First-principles data

Formula & Symmetry & System & Functional & Result \\
\hline
SrCuZn3 & C2/c & Ba substituting for Sr, 1 in 6 & DFT-PBEsol & substitution energy 0.3 eV \\
CuFrO2 (1 0 0) & Cmcm & 11.0 Å film & DFT-PBEsol & calculated band gap 0.7 eV \\
BaO6Cl2 (0 1 0) & Fdd2 & 6.7 Å film & r2SCAN+rVV10 & ionization potential 7.4 eV \\
AuPt2Ca3 (1 0 0) & Cmmm & 9.8 Å film & DFT-r2SCAN & surface energy 0.7 J/m² \\